| Crystal | System | Theory | Remark | ¹⁷⁷Hf isotropic hyperfine parameter a_iso [MHz] | Dipolar ¹⁷⁷Hf hyperfine coupling constant T (A∥ = a_iso + 2T) [MHz] |
|---|---|---|---|---|---|
| m-HfO2 | O-site N complexed with Hf-site Ti, charge +2, spin 1/2, on the O site with 3 Hf at a mean 2.08 Å, about C1 symmetry, nucleus: Hf with 7 O at 2.06 to 2.26 Å, 3.1 Å from the atom with the most spin | PBEsol on HSE06 geometries | hardly checked against measurements for such a metal; the isotropic part lacks core polarization | 21.4 | 2.06 |